Computed values

formula & symmetry & theory & remark & highest infrared-active longitudinal optical mode frequency [1/cm] \\
\hline
vacancy-ordered double perovskite Rb2SnBr6 & Fm-3m & r²SCAN and r²SCAN+rVV10 & has imaginary modes & 237 \\
olivine GeInLiO$_4$ & - & r2SCAN meta-GGA & - & 854 \\